Simulation summary

1. Sc₃RhC₄ in #71: r2SCAN elastic tensor component C44 139 GPa, elastic tensor component C55 115 GPa, elastic tensor component C66 129 GPa
2. Sr4Sb2O9 in P21/c: r2SCAN hole effective mass along [010] 15 m₀
3. C₁₇H₁₄N₂O in #2: r2SCAN+rVV10 average QTAIM charge of C 0.15 e, average QTAIM charge of H 0.10 e, average QTAIM charge of O -1.25 e, average QTAIM charge of N -1.29 e
4. Ra2NiPoO6 in R-3m: HSE06 calculated band gap 1.9 eV